Si–O bond cleavage in Si(OH)F2-OSiH3 (a cluster model of SiO2) by H3PO4 in aqueous solution, 1 extra explicit H2O, 1 M etchant, associative mechanism
functional: DLPNO-CCSD(T)/CBS//B3LYP-D4 plus ωB97M-V/SMD solvation
remark: this method missed its lab check; the change with temperature is unreliable
log10 of the Eyring rate per bond in s⁻¹ (80 °C, 1 mol/L of etchant): 2.2
log10 of the Eyring rate per bond in s⁻¹ (160 °C, 1 mol/L of etchant): 2.3

wet chemical oxidation of the Ge-Si bond in SiGe (cluster model Ge(SiH3)2(OH)-SiH3) by aqueous H2SO5, 1 mol dm⁻³ preassociated etchant, 3 further water molecules treated explicitly, oxidation in one elementary step
functional: PBE0-D3(BJ)/SMD//B3LYP-D4
remark: this method missed its lab check; the change with temperature is unreliable; ωB97M-V's barriers for Ge and SiGe are far above those from measured etch rates
log10 of the Eyring rate per bond in s⁻¹ (80 °C, 1 mol/L of preassociated etchant): 1.3
log10 of the Eyring rate per bond in s⁻¹ (130 °C, 1 mol/L of preassociated etchant): 1.5